Calculated properties

We ran harmonic transition-state theory on optB88-vdW//rev-vdW-DF2 on the reaction AlH2(N(CH3)2)* → AlH(N(CH3)2)* + H* on Al/Cu-terminated η2-CuAl(001) (axes b < c < a) (remark: the same calculation in rev-vdW-DF2 missed its lab check on barriers) and found that its log10 of the forward rate constant in s⁻¹ at 200 °C is 5.4, its log10 of the forward rate constant in s⁻¹ at 300 °C is 6.7, its log10 of the forward rate constant in s⁻¹ at 400 °C is 7.6, its log10 of the reverse rate constant in s⁻¹ at 300 °C, per site at unit coverages is 7.2 and its base-10 logarithm of the reactive sticking coefficient at 300 °C is 0.0.